Simulation summary

| Crystal | Symmetry | Functional | Remark | Volume [Å³/atom] |
|---|---|---|---|---|
| FeNaCs₂Br₆ | Fm3̄m | mBEEF | not the ground state | 33.9 |